Simulation summary

According to RPBE + transition-state theory with a kT/h prefactor, regular homopolar Si-Si bond near the Si4O5N2/Si(001) interface (1.0 Å into the Si from interface 1, total charge 0, reaction: Si-Si + NH3 → Si-NH2 + H-Si) (remark: one path at one site in one model; not checked against measurements) has a decadic logarithm of the forward rate constant in 1/s, corrected for zero-point energy, at 125 °C of -15.0, a decadic logarithm of the forward rate constant in 1/s, corrected for zero-point energy, at 400 °C of -3.4, a decadic logarithm of the ZPVE-corrected rate constant of the reverse reaction in s⁻¹ at 125 °C of -4.9 and a decadic logarithm of the ZPVE-corrected rate constant of the reverse reaction in s⁻¹ at 400 °C of 2.6. According to RPBE ΔSCF on r2SCAN+rVV10 geometries, a C atom (bonded to 3 H and C) of intact adsorbed butanal on clean TiN(100) surface (adsorption density 0.86 nm⁻²) (remark: not checked against measurements; the hole is probably overscreened in this small cell; a charge-transfer final state, so the main line may lie higher) has a core-level C 1s binding-energy shift (relative to C bonded to 3 H and C in gaseous butanal, after adding the adsorbate-free surface's work function) of -2.16 eV. According to LDA on r2SCAN+rVV10 geometries, an unsupported 4-cation-layer (001) slab cleaved from ferroelectric o-Hf0.5Zr0.5O2 (Pca21) (polarization along the c axis, alternating Hf/Zr layers, OH⁻ added to the positive side and H⁺ to the negative side, 1 of each per 26 Å² surface cell) (remark: not checked against measurements; sensitive to the arrangement of H) has a vacuum level on the side the polarization points toward minus that on the opposite side of 0.10 eV. At the r2SCAN meta-GGA level, an In atom (neighbours O at 2.04, 2.09, 2.14 and 2.17 Å; nearest metal Zn at 3.25 Å; 2.22 Å from the defect) at an O vacancy (charge +2; the missing O was bonded to 2 In and 1 Ga; nearest metals In at 2.2 Å, Ga at 2.7 Å, Zn at 2.7 Å, In at 2.7 Å and Zn at 3.0 Å) in amorphous phase of In-Ga-Zn-O with 2:1:1 cation stoichiometry (remark: not checked against measurements; a learned potential made the glass; without the cell's charged background, about 0.2 eV higher per unit of positive charge; with the core hole its sign may differ) shows an initial-state In 1s core-level binding energy shift relative to the In average in the defect-free film of 0.93 eV and an In 1s binding energy shift in the initial-state approximation, relative to the same atom without the defect of 0.65 eV. At the DFT (PBEsol) level, vacancy-compensated Ba-doped Pca2₁ HfO2, Ba on 3.12% of cation sites and vacancies on 1.56% of O sites (epitaxially strained to the (111) plane of the polar phase at +2% biaxial strain, in its own lowest-energy orientation, single Hf31BaO63 SQS) (remark: not checked against measurements) shows an energy difference from the polar Pca2_1 film, E − E_film(Pca2_1) of 0.0 meV per formula unit. According to ωB97M-V//ωB97X-D3(BJ), O⁻ formation from gas-phase PtOF⁻ by neutral loss of PtF (remark: not checked against measurements) has an E_diss at 0 K of 6.10 eV. At the harmonic transition-state theory on RPBE//rev-vdW-DF2 level, the reaction SiH3SiH2SiH2* → SiH2SiH2* + SiH3* on Si-terminated NbSi2(10-12) (remark: an adsorbate has partly split) shows a log10 of the reverse rate coefficient in s⁻¹ per surface site at 300 °C, for unit coverages of the reacting species of 3.5. At the PBE0-D3(BJ)//ωB97X-D3(BJ) level, the BCl + Br channel of gas-phase BClBr dissociation (remark: not checked against measurements) shows a bond dissociation energy at 0 K of 3.01 eV. At the HSE06-D3(BJ)//r2SCAN+rVV10 level, the reaction In* + 3 F* + C2H6(g) → In vacancy + InF2(C2H5)(g) + HF(g) at a top In atom (originally bonded to 6 F) on InF3 (01-12) (periodic surface cell, 1.17 nm² in area) (remark: r2SCAN+rVV10 missed its lab check on which materials etch) shows an overall reaction energy per removed atom of 5.20 eV. According to rev-vdW-DF2//r2SCAN+rVV10, the reaction GeH2(g) → GeH2* (addition to dangling bonds; the Ge atom bridges the two sites) at neighbouring atoms of two dimers in one row (bare Si and bare Si) on bare Si(001)-2×1 surface (slab model with a 2.36 nm² lateral cell) (remark: not checked against measurements; one of the step's bonds has already formed) has an adsorption energy before reaction (negative if bound) of -2.65 eV. At the LAK level, Bi2Ta3S6 (P63/mcm) (r2SCAN structure) shows a Sharvin conductance per unit area through the (0001) plane of 0.139 ×10¹⁵ S/m², a Sharvin conductance per unit area through the (10-10) plane of 0.220 ×10¹⁵ S/m², a Sharvin conductance per unit area through the (11-20) plane of 0.223 ×10¹⁵ S/m² and a Sharvin conductance per unit area through the (10-11) plane of 0.226 ×10¹⁵ S/m². According to r2SCAN meta-GGA, o-ZrO2 (Pca2₁, polar) (in-plane lattice fixed to the polar phase's (001) plane at +1% biaxial strain, most stable orientation of this phase) (remark: not checked against measurements) has an energy difference from the polar Pca2_1 film, E − E_film(Pca2_1) of -4.4 meV per formula unit. At the ωB97M-V//r2SCAN+rVV10 level, the reaction Hf(HCOO)3* + Cl* + HCOOH(g) → Hf(HCOO)4* + HCl(g) at a top Hf atom (originally bonded to 4 O and 3 Cl) on chlorinated monoclinic HfO2(-111), with 9.2 Cl per nm² (1.31 nm² cell) (remark: not checked against measurements; includes the strain of a crowded layer; may include a rearrangement of the surface) shows an energy of reaction for ligand uptake of -0.92 eV. According to DD-r2SCAN, the point defect O_{i} in alpha-Al2O3 (minimum-energy configuration at every charge state) (remark: not checked against measurements) has a lowest principal elastic dipole moment at charge 0 (positive sign: defect expands the lattice) of 10.0 eV, a P2 (q = 0), elastic dipole tensor eigenvalue with P1 ≤ P2 ≤ P3 (positive for expansion) of 11.1 eV and a maximum eigenvalue of the elastic dipole tensor Pij for q = 0 (positive = expansive) of 18.0 eV. At the ωB97M-V/SMD//B3LYP-D4 level, the second intermediate in the aqueous cleavage of the Si-O bond of Si(OH)F2-OSiH3 (a cluster model of SiO2) by water (helped by H2SO4) (3 further explicit waters, etchant at 1 mol/L, its parts already together, associative path; at this point: adduct) shows a Wiberg bond order between the central Si and the leaving O of 0.36, a charge of the central Si in Knizia's intrinsic atomic orbital scheme of 1.99 e and an IAO charge q(O) of the leaving atom of -0.84 e. According to scalar-relativistic r2SCAN, an isolated system of one neutral argon atom and one neutral tungsten atom (spin-polarized (unrestricted), lowest state found) has a ⟨S**2⟩ at r = 1.3 Å of 6.02, a ⟨S**2⟩ at r = 1.4 Å of 6.03, a ⟨S**2⟩ at r = 1.5 Å of 6.03, a ⟨S**2⟩ at r = 1.6 Å of 6.03, a ⟨S**2⟩ at r = 1.8 Å of 6.04 and a ⟨S**2⟩ at r = 2 Å of 6.04. At the LAK on r2SCAN geometries level, a Zn atom (bonded to 3 O; 3.60 Å from the defect) at an O vacancy holding one H (charge -1; as H on metal; the missing O was bonded to 2 In and 1 Zn; nearest metals In at 1.4 Å, In at 2.4 Å, Zn at 2.6 Å, Ga at 3.1 Å and In at 3.7 Å) in low-density a-InGaZnO4 model with ρ = 4.75 g·cm⁻³ (remark: such values missed their lab check; a learned potential made the glass; metals trap two of the electrons, and in HSE06 such forms are almost never as stable as charge +1) shows a ⁶⁷Zn C_Q of 47.5 MHz. At the HSE06 on r2SCAN+rVV10 geometries level, Ce-doped antipolar orthorhombic HfO2 (Pbca, 12.5% cation substitution, dopants filling neighboring cation planes one after another, planes normal to the polar-phase b axis) (unstrained Hf28Ce4O64 supercell) (remark: not checked against measurements) shows an energy difference from the polar Pca2_1 phase, E − E(Pca2_1) of -5.3 meV per formula unit. According to DFT (PBEsol), wurtzite Al0.67Sc0.33N in which Mg replaces 2.08% of the cations and O replaces 2.08% of the anions (zero stress, one Al31Sc16MgN47O special quasirandom structure (SQS)) has a static dielectric constant perpendicular to c at fixed strain of 9.94 and an ε33^S (static) of 14.10. At the dielectric-dependent range-separated hybrid r2SCAN level, substitutional defect (CO)_Se in an unsupported 2H-WSe2 monolayer shows an equilibrium charge state at midgap of 0.00 e, a most positive stable charge state of 1 e and a lower end of the range of stable charges of -1 e. According to r2SCAN on r2SCAN+rVV10 geometries, a Si atom (bonded to 2 H and 2 Cl, and to 2 Cu of the surface) of intact adsorbed SiH2Cl2 on bare Cu(111) (coverage 1.14 per nm²) has a net Bader charge of the silicon atom in the ground state of 2.22 e, a Bader atomic charge q(Si) in the core-hole final state, hole charge counted of 1.16 e and an increase in the adsorbate's Bader electron population with the core hole (an overestimate of the charge transfer) of 1.03. At the LAK on r2SCAN geometries level, an In atom (bonded to 5 O; 2.96 Å from the defect) at an O vacancy (charge 0; the missing O was bonded to 3 In; nearest metals In at 1.3 Å, In at 2.2 Å, In at 3.0 Å, Zn at 3.3 Å and In at 3.3 Å) in amorphous phase of In-Ga-Zn-O with 5:1:6 cation stoichiometry (remark: such values missed their lab check, which had only other elements; a learned potential made the glass; includes a lasting rearrangement of the glass) shows a QCC C_Q for In-115 of 211 MHz. According to transition-state theory on optB88-vdW//r2SCAN+rVV10, the reaction O-H* + MoO2Br2 → O-MoO2Br* + HBr at a full inhibitor layer of (dimethylamino)trimethylsilane (bound by SiMe3(NMe2) + H* → SiC3H9* + C2H7N; 2.8 per nm²), less one molecule per cell, on a-SiO2 with an OH site density of 4.1 sites/nm² (supercell area 1.45 nm², p_gas = 10 Pa) (remark: not checked against measurements; one patch of a glass that a learned potential made; the slab has a lower form; with estimated vibrations) has a kB T² d ln k/dT for the reaction from the adsorbed state at 400 °C of 0.72 eV, a base-10 logarithm of the unimolecular rate constant from the adsorbed state in s⁻¹ at 400 °C of 7.3, a base-10 logarithm of the reverse rate coefficient in s⁻¹ at 400 °C of 8.8, a −kB d ln k_des/d(1/T) of the gaseous product at 400 °C of 0.31 eV, a lg(k_des/s⁻¹) for gaseous product desorption, T = 400 °C of 12.4 and a log10 of the fraction of impinging molecules that react at 400 °C of -5.6. According to transition-state theory on ωB97M-V//PBE0-D3(BJ), the gas-phase reaction BH2(OEt) → BH2(OH) + C2H4 (remark: not checked against measurements) has a log10[k∞(200 °C)/s⁻¹] of -15.9, a log10[k∞(300 °C)/s⁻¹] of -10.7 and a log10[k∞(400 °C)/s⁻¹] of -7.0. At the B2GP-PLYP-D3(BJ)//ωB97X-D3(BJ) level, gaseous SiHClI2 (name: chlorodiiodosilane) (remark: not checked against measurements) shows an adiabatic ionization energy (rearranged cation) of 9.30 eV, an EA_ad of 1.25 eV and a VDE of the anion of 2.55 eV. According to RPBE, a single Ru adatom on W(110) with Ni in a quarter of its top layer (remark: not checked against measurements; the added element's arrangement is assumed) has a ΔE_hop, easy direction of 0.903 eV and an adatom–substrate atom exchange barrier of 1.298 eV. According to r2SCAN+rVV10, a metal-ferroelectric-metal stack of (001)-oriented P4mm BaTiO3 and Pt(001) electrodes at zero bias (17 cation planes thick, ending in BaO, fcc Pt strained to fit the film, abrupt single-domain model, at the interface that the polarization points away from) (remark: not checked against measurements) has a film–electrode spacing, measured from the outermost cations to the first electrode plane of 2.67 Å, a buckling of the first electrode layer of 0.45 Å, a σ_Bader (electrode half next to the interface) of 0.00 e/nm², an average net Bader charge of the outermost O in the film of -1.18 e and a Δz_max of the film's O beyond its outermost cations of 0.35 Å. According to r2SCAN-D4//PBE0-D3(BJ), the gas-phase reaction SnCl2(NCMe) → SnCl2 + MeCN (NCMe: acetonitrile) (remark: not checked against measurements) has a bond dissociation energy at 298 K (as an enthalpy) of 59.6 kJ/mol. At the r2SCAN+rVV10 level, one HCl molecule in hydrogenated amorphous silicon carbonitride (SiCN:H) with 39% H (modelled as Si36N22C28H54) (at one cell's bottleneck, in a ring of 9 Si, 6 C and 3 N atoms, centred 2.03 Å from the nearest atom of the undisturbed glass, closest contact H to C 1.95 Å) (remark: the glass is a bond-switching model; for the intact gas, which may also react with the glass; the top is approximate, as no saddle converged) shows a length of the diffusive jump over the energy barrier of 5.0 Å, a maximum displacement of any glass atom between the initial and final states of the hop of 1.5 Å, an Em of that single hop from its higher-energy site (coarser settings) of 0.27 eV and an activation energy for that single hop out of the deeper well (coarser computational settings) of 0.77 eV. At the a mean-field microkinetic model on optB88-vdW//rev-vdW-DF2 (worse than guessing on published processes) level, the thermal ALD recipe for Rh on Rh(211) (Rh(acac)3 dose, purge, N2H4 dose, purge) (doses: 10 Pa for 2 s then 100 Pa for 10 s, with 5 s purges, acac: acetylacetonate) (remark: this model missed its lab check; every site acts as a step edge in the model; the model has no sink for the precursor's carbon, so any that stays limits growth; self-limited growth, with solid C favoured) shows a net areal density of Rh atoms added per cycle at 200 °C of 0.23 atoms/nm² and a net areal density of Rh atoms added per cycle at 300 °C of 0.69 atoms/nm². According to r2SCAN meta-GGA, N on O's site with added H near the interface of amorphous HfO2 on amorphous In3GaZn2O8 (6.4 Å into the amorphous In3GaZn2O8 from interface 1) (remark: one site in one model; includes a wider rearrangement of the stack; the passivant doesn't stay bonded at the defect; binding against interstitial H probably comes from the glass's unlike sites, not an attraction; not checked against measurements) has a H binding energy relative to interstitial H 6.3 Å into a-In3GaZn2O8, positive if bound, EF at midgap of a-In3GaZn2O8 of 0.19 eV. At the HSE06-D3(BJ)//r2SCAN+rVV10 level, the reaction N-H* + Ru(tmm)(CO)3 → N-Ru(CO)3(tmm·H)* (Ru(tmm)(CO)3 = tricarbonyl(trimethylenemethane)ruthenium) at a full inhibitor layer of benzenethiol (bound by PhSH + NH2* → C6H5S* + NH3; 3.4 per nm²), less one molecule per cell, on a-Si3N4 with 4.3 NH2/nm² and 4.3 NH/nm² (1.16 nm² of surface per supercell) (remark: not checked against measurements; its edge-sharing tetrahedra may be unusually reactive; one patch of a glass that a learned potential made; the slab has a lower form) shows a ΔE‡ relative to the separated reactants of 1.00 eV, an activation barrier relative to the adsorbed state of 1.58 eV, a shift of the transition-state energy by the inhibitor, inhibited less uninhibited surface, each at its best site of 0.65 eV and a reaction energy with the products still adsorbed, referenced to the separated reactants of 0.22 eV.